At the r2SCAN level, the (100) facet of tetragonal UFeGa5 [P4/mmm] shows a γ_surf of 1.6 J/m².

According to r2SCAN, the (011) surface of BaGd2ZnO5 [Pnma] has a γ_surf of 1.0 J/m².

According to r2SCAN+rVV10, the (10-12) surface of Zr2NiAs2 [P63/mmc] (no spin) has a γ_surf of 1.7 J/m².

At the r2SCAN level, the (011) surface of LaCuSe2 [P21/c] shows a γ_surf of 0.5 J/m².